[r2SCAN+rVV10] sodium barium iridium arsenide (NaBaIr4As4) (space group Cmmm, No. 65): net magnetic moment = 0.00 μB/atom
[r2SCAN] SrMgPF (space group P4/nmm): net magnetic moment = 0.00 μB/atom
[r2SCAN] intermetallic CaTlIn (space group P6_3mc, No. 186): net magnetic moment = 0.00 μB/atom
[r2SCAN] potassium strontium uranium oxide (KSr3UO6) (space group R-3c, No. 167) (remark: the magnetic order is undecided): net magnetic moment = 0.00 μB/atom
[r2SCAN] rubidium cadmium hafnium fluoride (RbCdHfF7) (space group Cmcm, No. 63): net magnetic moment = 0.00 μB/atom
[r2SCAN+rVV10] Tl18VO4(PO4)5 (space group P3, No. 143): net magnetic moment = 0.00 μB/atom
[r2SCAN+rVV10] Ba2HgAs2 (space group Ibam): net magnetic moment = 0.00 μB/atom
[r2SCAN] intermetallic CaTl2Pb (space group P4mm, No. 99): net magnetic moment = 0.00 μB/atom
[r2SCAN] SrOs2O6 (space group C2/m): net magnetic moment = 0.00 μB/atom
[r2SCAN] Os2BeB (space group P-6m2): net magnetic moment = 0.00 μB/atom
[r2SCAN] potassium niobium sulfide (KNbS2) (space group P6_3/mmc, No. 194): net magnetic moment = 0.00 μB/atom
[r2SCAN] Be5CN2 (space group I-4m2, No. 119): net magnetic moment = 0.00 μB/atom
[PBEsol] rhodium iridium hydride (Rh2IrH2) (space group I4/mmm, No. 139): net magnetic moment = 0.00 μB/atom
[r2SCAN] Li2Cd3SiAs4 (space group I-42m, No. 121): net magnetic moment = 0.00 μB/atom
[LDA] intermetallic KAgPb3 (space group I4mm, No. 107): net magnetic moment = 0.00 μB/atom
[r2SCAN+rVV10] tin antimonide (Sn3Sb2) (space group R-3m, No. 166): net magnetic moment = 0.00 μB/atom
[r2SCAN] NaTe2O6 (space group C2/m, No. 12): net magnetic moment = 0.00 μB/atom
[r2SCAN] RbTeO2F (space group Cm, No. 8): net magnetic moment = 0.00 μB/atom
[r2SCAN] Th3C2As (space group P-3m1, No. 164): net magnetic moment = 0.00 μB/atom
[r2SCAN] intermetallic SrSn2 (space group P6_3mc, No. 186): net magnetic moment = 0.00 μB/atom
[r2SCAN] iridium oxide (IrO3) (space group R-3c, No. 167): net magnetic moment = 0.00 μB/atom
[r2SCAN] K2Li2(SeO3)(SeO4) (space group Pc, No. 7): net magnetic moment = 0.00 μB/atom
[r2SCAN] La2SF4 (space group R-3m, No. 166): net magnetic moment = 0.00 μB/atom
[r2SCAN] PbCl2-type ZrSb2: net magnetic moment = 0.00 μB/atom
[r2SCAN+rVV10] LuScW2N6 (space group Pc): net magnetic moment = 0.00 μB/atom
[r2SCAN] K2Na3LiSb2 (space group P-4m2): net magnetic moment = 0.00 μB/atom
[r2SCAN+rVV10] cubic BaCl2 (space group Fm-3m, No. 225): net magnetic moment = 0.00 μB/atom
[r2SCAN] Sc2Ir (space group Pnma): net magnetic moment = 0.00 μB/atom
[r2SCAN+rVV10] potassium lanthanum sulfide (KLaS2) (space group R-3m, No. 166): net magnetic moment = 0.00 μB/atom
[r2SCAN] InAlTeO6 (space group P312, No. 149): net magnetic moment = 0.00 μB/atom
[r2SCAN] LiY3SiS7 (space group P6_3, No. 173): net magnetic moment = 0.00 μB/atom
[r2SCAN] intermetallic YCdGa (space group P-6m2, No. 187) (remark: the magnetic order is undecided): net magnetic moment = 0.04 μB/atom